DFT results

HSE06 ΔSCF on r2SCAN+rVV10 geometries predicts that a surface Ge atom (bonded to 2 Ge, and to C of the adsorbate; 0.6 Å below the adsorbate-free surface's top heavy atom) beside reacted CH2 (inserted into a surface Ge-Ge bond) on bare Ge(100), with buckled dimers (p(2×2)) (coverage 0.78 per nm²) (remark: a 3p hole stands in for the 3d one; other products may be lower; less sure, as electrons probably drifted into a level that the hole pulls down) has a Ge 3d5/2 core ionization energy (relative to the vacuum level of the surface with no adsorbate, calibrated using one experimental peak) of 34.20 eV and a ΔEB(Ge 3d5/2) relative to the substrate line of 0.38 eV. HSE06 ΔSCF on r2SCAN+rVV10 geometries predicts that a surface Ge atom (bonded to 2 Si and Ge, and to Zr of the adsorbate; 0.2 Å below the adsorbate-free surface's top heavy atom; one of 2 alike) beside intact adsorbed ZrCl4 on bare Si₀.₅Ge₀.₅(100) in the p(2×2) buckled-dimer reconstruction (surface concentration Γ = 0.82 nm⁻²) (remark: its lab check passed, but had no case like this; one random arrangement of the alloy; a 3p hole stands in for the 3d one) has a Ge 3d5/2 core ionization energy (relative to the vacuum level of the surface with no adsorbate, calibrated using one experimental peak) of 33.53 eV and a ΔEB(Ge 3d5/2) relative to the substrate line of -0.40 eV.